DFT results

Formula; Space group; System; Functional; Remark; Result
Nb2TiSe6; -; As at the Se position (next to 1 Nb and 2 Ti) in a sheet, 1/18 substitution; r2SCAN-L; -; work function φ 5.03 eV
SrPdAuAsBi; P4/nmm; -; DFT (r2SCAN); -; "a-axis lattice constant 4.762 Å; c lattice constant 10.61 Å; crystallographic density Dx 9.314 g/cm³; average nearest-neighbor distance ⟨dNN⟩ 2.846 Å; mean bond length at the Bi site for 5-fold coordination 2.765 Å"
Sc2VO5; I-4; In at the vanadium position (4-fold site), 1/5 substitution; r2SCAN+rVV10; doubtful: it includes the strain energy of another functional's geometry; energy of substitution 3.26 eV
CsMgTlTe2; C2/m; (010) surface plane, 4.7-Å-thick slab; AM05; doubtful: it includes the strain energy of another functional's geometry; surface energy 0.22 J/m2